Calculated properties

Within transition-state theory on rev-vdW-DF2//r2SCAN+rVV10 (no better than guessing on published processes), the initial uptake of Mo(C6H6)2 after the inhibitor (dimethylamino)trimethylsilane (100 Pa; a full layer wherever it stays) on bare TiN(100) vs. amorphous SiO2 (4.1 OH nm⁻²) (partial pressure of the precursor: 10 Pa) (remark: this method missed its lab check on sticking probabilities; first steps on ideal surfaces, not a film's selectivity; one patch of a glass that a learned potential made; the limits are for a further step that takes 1 s or no time; the slab has a lower form; this approach missed its lab check on selectivity; uptake on SiO2 is rough) is found to have a lower bound on log₁₀(r_TiN(100)/r_SiO2) at 150 °C of 30.5, a lower bound on log₁₀(r_TiN(100)/r_SiO2) at 250 °C of 24.8, an upper limit of log10 of the uptake rate on TiN(100) over that on SiO2 at 150 °C of 31.7 and an upper limit of log10 of the uptake rate on TiN(100) over that on SiO2 at 250 °C of 28.3.